First-principles data

* Br4 Cs1 Hf1 I2 Rb1 (Cm): PBEsol formation energy -1.68 eV per atom
* Al1 C2 Ru1 Zr4 (P-6m2): r2SCAN DOS near EF (about ±0.2 eV) 0.597 states/eV per atom
* Ni6FeSb (Cmmm): LDA net spin moment 0.48 Bohr magnetons per atom
* Al1 O4 V1 (C2/m): PBEsol ε(0) 10.4